Computed values

crystal	system	theory	remark	lg of the substrate-to-substrate uptake rate ratio, Cu(111) divided by SiO2, T = 250 °C	lg of the substrate-to-substrate uptake rate ratio, Cu(111) divided by SiO2, T = 400 °C	lg of the substrate-to-substrate uptake rate ratio, Cu(111) divided by SiO2, T = 550 °C
bare Cu(111) versus amorphous SiO2 with 4.1 OH per nm²	initial uptake of MoCl5 after the inhibitor trimethoxy(propyl)silane (100 Pa; a full layer wherever it stays), precursor at 10 Pa	transition-state theory on optB88-vdW//r2SCAN+rVV10 (no better than guessing on published processes)	r2SCAN+rVV10 missed its lab check on sticking probabilities; first steps on ideal surfaces, not a film's selectivity; one patch of a glass that a learned potential made; the slab has a lower form; this approach missed its lab check on selectivity; uptake on Cu(111) may be too high; uptake on SiO2 may be too low	21.3	17.6	0.3